First-principles data

Ag1 In2 Y2 in Cm, #8
functional: r2SCAN
magnetic moment: 0.1 μB/atom

Nb8C in P21/m
functional: r2SCAN
density: 8.35 g/cm³
energy above competing phases: 24 meV/atom
cohesive energy: 6.74 eV/atom
states at Fermi level: 1.01 per eV per atom

Sb1 Se4 Si1 in P-1, #2
functional: r²SCAN+rVV10
density: 4.54 g/cm³
energy above competing phases: 36 meV/atom
cohesive energy: 3.41 eV/atom

Ni2MoO5 in P-1
functional: r²SCAN+U
largest atomic moment: 1.68 μB
magnetisation: 0.00 T
lead of parallel spins over the best other order: -14 meV per magnetic atom